V4MoC4 [I4/m], (130) surface by DFT (r2SCAN) -> work function 4.16 eV
(001) Zr4S5 surface [C2/m] by DFT (r2SCAN) -> work function 4.03 eV
(105) ordered Ta2.5Nb0.5Re2 surface [P4/mmm] by DFT (r2SCAN) -> work function 4.79 eV
Fe8Sn [R-3], (0001) surface by DFT (r2SCAN) -> work function 4.11 eV
(201) Mg6In2N surface [P4/mmm] by DFT (r2SCAN) -> work function 3.58 eV
(001) NaLi2Zr3Se4S2 surface [Fddd] by DFT (r2SCAN) -> work function 3.59 eV
LiMnCuAl [F-43m], (110) surface by DFT (r2SCAN) -> work function 3.76 eV
(110) Ni2RhIr2 surface [Immm] by DFT (r2SCAN) -> work function 5.20 eV
PdBi [P63/mmc], (11-20) surface by DFT (r2SCAN) -> work function 4.38 eV
(001) TaFe2Ru9Ga2Al4 surface [C2/m] by DFT (r2SCAN) -> work function 4.62 eV
(110) PrNi2B2C surface [I4/mmm], no spin by DFT (r2SCAN) -> work function 3.52 eV
(104) Fe3Co2Ir3 surface [P4/mmm] by DFT (r2SCAN) -> work function 5.04 eV
(01-12) Dy2Ir3Al surface [R-3m] by DFT (r2SCAN) -> work function 3.73 eV
B2 RhAl [Pm-3m], (210) surface by DFT (PBEsol) -> work function 4.49 eV
(103) YCo2B2 surface [I4/mmm], no spin by DFT (PBEsol) -> work function 3.96 eV
(103) BaCu2Ga2 surface [I4/mmm] by DFT (r2SCAN) -> work function 3.08 eV
(101) L10 NiCu surface by DFT (r2SCAN) -> work function 4.93 eV
LiPtGa [P63/mmc], (10-13) surface by DFT (r2SCAN) -> work function 3.84 eV
dicobalt phosphide (Co2P) [Pnma], (100) facet by DFT (r2SCAN) -> work function 4.17 eV
(100) half-Heusler yttrium palladium bismuthide surface by DFT (r2SCAN) -> work function 3.53 eV
(001) Zr2WN2 surface [P4/nmm] by DFT (r2SCAN) -> work function 1.58 eV
(130) Hf2TiIr3Zn3 surface [Cmcm] by DFT (r2SCAN) -> work function 4.08 eV
(001) CsNaBi surface [I4/mmm] by DFT (r2SCAN) -> work function 1.28 eV
(11-20) CaHf3Pt3CuSn3Sb surface [R3m] by DFT (r2SCAN) -> work function 4.09 eV
Ba10Au5Al [Fmm2], (100) surface by DFT (r2SCAN) -> work function 2.65 eV
(110) Zr6Os2Ir surface [I4/mmm] by DFT (r2SCAN) -> work function 3.81 eV
(20-21) BaRu3Ge2 surface [P6/mmm] by DFT (r2SCAN) -> work function 3.43 eV
(331) ScZrRu2 surface [Fm-3m] by DFT (r2SCAN) -> work function 3.78 eV
(301) Y2InSi2 surface [P4/mbm] by DFT (r2SCAN) -> work function 3.78 eV
(001) ScAsS surface [Pnma] by DFT (r2SCAN) -> work function 4.91 eV
(112) Fe5CoB2 surface [I-4m2] by DFT (r2SCAN) -> work function 4.96 eV
(01-12) CuPd2Ir3O6 surface [P-3m1] by DFT (r2SCAN) -> work function 4.66 eV